DFT results

## tetragonal CeMg$_{12}$ (space group No. 139)
DFT (r2SCAN) results
mean Bader charge (Ce): 1.10 e
mean Bader charge (Mg): 0.58 e

## orthorhombic Mg$_3$Au$_2$Ga$_2$ (space group No. 65)
DFT (r2SCAN) results
field gradient Vzz (Au): -7.68 ×10²¹ V/m²
field gradient's asymmetry (Au): 0.15
quadrupole coupling size (Au): 102 MHz
highest NQR line (Au): 51.0 MHz

## tetragonal ScCo$_4$Zn$_8$ (space group No. 139)
r2SCAN + spin-orbit coupling results
orbital moments (spins along c, Sc): 0.012 μB

## triclinic AuSO$_4$ (space group No. 2), for T = 300 K
r2SCAN+rVV10 results
four phonon percent of heat carrying phonons scattering: 14
tunnelling percent of conductivity: 6

## cubic TiW (space group No. 227)
DFT (r2SCAN) results
Curie temperature: 166 K

## NiAuAl2 (space group P4/mmm)
DFT (r2SCAN) results
field gradient Vzz (Au): -0.38 ×10²¹ V/m²
field gradient's asymmetry (Au): 0.00

## Zr2N2Se (space group P63/mmc), holes
HSE06 + spin-orbit coupling results
Seebeck coefficient at 900 K (doping 1e+18 per cm³): 617 μV/K
Seebeck coefficient at 900 K (doping 1e+19 per cm³): 429 μV/K
Seebeck coefficient at 900 K (doping 1e+20 per cm³): 241 μV/K
Seebeck coefficient at 900 K (doping 1e+21 per cm³): 100 μV/K

## BaPt3AuGa (space group P-6m2)
DFT (r2SCAN) results
field gradient Vzz (Au): -28.5 ×10²¹ V/m²
field gradient's asymmetry (Au): 0.00
quadrupole coupling size (Au): 377 MHz
highest NQR line (Au): 189 MHz